Compound  Case  Method  Remark  Result
Si–N bond cleavage in Si(NH₂)₃-N(CH₃)₂ (a cluster model of SiCN) by F⁻ in aqueous solution  3 additional explicit water molecules, 1 M etchant, associative mechanism  ωB97M-V/C-PCM//B3LYP-D4  this method missed its lab check; ωB97M-V's Si-N barriers are far below those from measured etch rates  Gibbs free energy barrier at 25 °C (largest rise from the reactants or any preceding minimum) 76.8 kJ mol⁻¹; base-10 logarithm of the per-bond Eyring rate in s⁻¹ at 25 °C and an etchant concentration of 1 mol L⁻¹ -0.7
reaction Si(OH)F₂-OSiH₃ + HF + H₃PO₄ (aq, Si-O cleavage, SiO₂ cluster model)  explicit solvation by 3 extra waters, 1 molar etchant in preassociated form, associative channel  ωB97M-V/SMD//B3LYP-D4  this method missed its lab check  Gibbs free energy barrier at 25 °C (largest rise from the reactants or any preceding minimum) 46.0 kJ mol⁻¹; lg(k/s⁻¹) per bond from Eyring theory at 25 °C and c(preassociated etchant) = 1 mol/L 4.7